First-principles data

Compound & Symmetry & System & Method & Remark & Result \\
\hline
hydroxylated (101) face of α-cristobalite SiO$_2$ with 4.9 OH nm⁻² present as single silanols & - & band of the Mo-O stretch of OH bonded to Mo (mixed with the motion of the slab's own bonds; one mode per cell) at the reacting site after the step O-MoCl4* + H2O → O-MoCl3(OH)* + HCl (earlier: MoCl5 binds at O-H and loses Cl as HCl), 1.6 nm² surface cell & r²SCAN+rVV10 & the product may have lower forms; less sure, as it couples to atoms that were held & share of the named motion in the band 56 % \\
oxidative addition reaction Pt(CH$_3$)$_2$(CO)$_2$ + HCl → PtH(CH$_3$)$_2$Cl(CO)$_2$ in the gas phase & - & - & CCSD(T)//ωB97X-D3(BJ) & the same calculation in ωB97M-V missed its lab check on activation energies; its basis overbinds saddles with such heavy atoms, so the barrier is probably too low & activation enthalpy at 298 K (from separated reactants, singlet path) 159.6 kJ/mol \\
gaseous TaCl2(NMe2) & - & name: dichloro(dimethylamido)tantalum & ωB97M-V without VV10//ωB97X-D3(BJ) & not checked against measurements; a ground state's spin is unsure; spin-contaminated & mean static electronic polarizability 16.8 Å³ \\
NH$_3$/Ni(111) & - & - & detailed balance with unit sticking on r²SCAN+rVV10//rev-vdW-DF2 & the same calculation in rev-vdW-DF2 missed its lab check on binding energies & log10 of the desorption rate constant in s⁻¹ (200 °C) 5.0; log10 of the desorption rate constant in s⁻¹ (300 °C) 6.7; log10 of the desorption rate constant in s⁻¹ (400 °C) 7.9 \\
gaseous ZnMe(NCO)⁻ & - & doublet, anion of: (isocyanato)(methyl)zinc & ωB97X-D3(BJ) & - & Zn-C distance (center to ligand) 2.031 Å; Zn-N distance 1.989 Å; C-Zn-N angle 118 degrees \\
the reaction CH3CCH* → CH2CCH* + H* on Rh(211) & - & - & harmonic transition-state theory on r²SCAN+rVV10//rev-vdW-DF2 & the same calculation in rev-vdW-DF2 missed its lab check on barriers; the slab's lower magnetic state isn't used & log10 of the forward rate constant in s⁻¹ (200 °C) 7.9; log10 of the forward rate constant in s⁻¹ (300 °C) 8.7; log10 of the forward rate constant in s⁻¹ (400 °C) 9.3; log10 of the backward rate constant in s⁻¹ (300 °C, per site at unit coverages) 6.7; log10 of the reaction probability per collision from the gas (300 °C) 0.0 \\
α-Ga2O3 & R-3c & - & r2SCAN meta-GGA & - & on-site force constant of Ga (softest direction) 15.2 eV/Å²; on-site force constant of Ga (intermediate direction) 19.5 eV/Å²; on-site force constant of Ga (stiffest direction) 19.5 eV/Å² \\
the reaction IrCp(CO)2(g) + 2 H2O(g) → Ir(s) + 3/4 CpH(g) + 3/4 CO2(g) + 5/2 CO(g) + 9/4 H2(g) & - & - & RPBE//rev-vdW-DF2 & this method missed its lab check, putting depositions too far uphill & electronic reaction energy 2.49 eV; reaction free energy with each gas at 1 bar (200 °C) -0.07 eV; reaction free energy with each gas at 1 bar (300 °C) -0.49 eV; reaction free energy with each gas at 1 bar (400 °C) -0.92 eV \\
tetragonal copper dialuminide & No. 140 & interstitial C (C$_{\mathrm{i}}$), modelled in a 96-site supercell of the θ phase & r2SCAN meta-GGA & leaves out electrons at density maxima between the atoms & Bader charge of C -2.62 e \\
amorphous InGaZnO4 of low density (5.24 g/cm³) & - & O atom (bonded to 1 Ga and 3 Zn; 2.95 Å from the defect) at interstitial H (charge +1; as a hydroxyl; nearest metals Ga at 2.5 Å, Zn at 2.7 Å, In at 2.9 Å, Ga at 3.0 Å and In at 3.0 Å) & r2SCAN meta-GGA & such values missed their lab check; a learned potential made the glass & quadrupole coupling C_Q of ¹⁷O -3.40 MHz; field-gradient asymmetry η 0.55 \\
amorphous In-Ga-Zn oxide (In:Ga:Zn = 4:2:3) & - & O atom (bonded to 2 In and 2 Zn; 3.84 Å from the defect) at an O vacancy holding one H (charge -1; as H on metal; the missing O was bonded to 2 In and 1 Zn; nearest metals In at 1.7 Å, In at 2.1 Å, Zn at 2.1 Å, In at 3.4 Å and In at 3.5 Å) & LAK on r²SCAN geometries & such values missed their lab check; a learned potential made the glass; metals trap two of the electrons, and in HSE06 such forms are almost never as stable as charge +1 & quadrupole coupling C_Q of ¹⁷O 1.70 MHz \\
orthorhombic titanium disilicide & No. 70 & N atoms randomly occupying interstitial sites, mean over directions with stationary atoms, 2.9 defects for every 100 sites of the host lattice & PBEsol + Kubo-Greenwood & not checked against measurements & residual resistivity 44.7 μΩ cm; residual resistivity per defect concentration 16 μΩ cm per % of sites \\